Calculated properties

We ran DD-RSH-CAM+SOC on Zn2PbO3 [Immm] (pressure: 2.5 GPa) and found that its calculated E_gap is 3.00 eV. When Mn2MoB4 [Immm] is calculated with r²SCAN, the calculated E_gap is 0.00 eV. When ordered Rh5Sn0.5Ge2.5 [Pm] is calculated with HSE06, the calculated E_gap is 0.00 eV. We ran WC on ordered PbSn0.5Si0.5P2 [I-4] (remark: doubtful: the gap is so narrow that the bands may be crossed or inverted) and found that its calculated E_gap is 0.05 eV. We ran BLYP on CuK2 [P6/mmm] and found that its calculated E_gap is 0.00 eV. When SbGaO2S [P4mm] is calculated with RS-DDH, the calculated E_gap is 1.62 eV. We ran PBE0 on EuHCl [P4/nmm] ([110] axis strained uniaxially by -1%) and found that its calculated E_gap is 2.66 eV. In experiments on unstrained TaLaN2O (perovskite), the optical gap is 2.0 eV (powder, 298 K, diffuse reflectance onset). When TaLaN2O [Fmmm] (-1.5% equibiaxial strain in (001)) is calculated with PBEsol, the calculated E_gap is 0.65 eV.